Simulation summary

Within r²SCAN on HSE06 geometries, C on La's site in hexagonal La2O3 (P-3m1) (charge +3, spin 1, about C1 symmetry, nucleus: La with 7 O at 2.35 to 2.77 Å, 2.77 Å from the atom with the most spin) (remark: a lower, rearranged state exists; not fully relaxed; the isotropic part lacks core polarization) is found to have an isotropic hyperfine constant a_iso of ¹³⁹La of -11.3 MHz and an anisotropic ¹³⁹La hyperfine coupling constant b (A∥ = a + 2b) of 0.84 MHz.